First-principles data

We ran RPBE ΔSCF on r2SCAN+rVV10 geometries on a surface Mo atom (bonded to O and 10 Mo, and to 2 O of the adsorbate; 1.1 Å below the adsorbate-free surface's top heavy atom; Mo-O 2.23 Å, Mo-Mo 2.60 to 3.22 Å, Mo-adsorbate O 2.13 to 2.23 Å) beside reacted hexafluoroacetylacetone (enol) (split into C5HF6O2 (on Mo) and H (on O)) on 0.5 ML O(3-fold hollow)/Mo(110)-(2×1) (coverage 0.89 per nm²) (remark: its lab check passed, but had no case like this; other products may be lower) and found that its core-level Mo 3d5/2 binding energy (from the Fermi level, calibrated to one measured line) is 228.25 eV and its core-level Mo 3d5/2 binding-energy shift (relative to the substrate's own line) is 0.35 eV.